Calculated properties

crystal & symmetry & system & method & remark & mean electron mass [electron masses] \\
\hline
ordered Ge0.5Si0.5CrSe3 & R3 & - & rVV10 & - & 1.25 \\
Al4TeSeS2 & P3m1 & +2% uniaxial strain along [11-20] & PBE+D3(BJ) & doubtful: the gap is so narrow that the bands may be inverted & 0.61 \\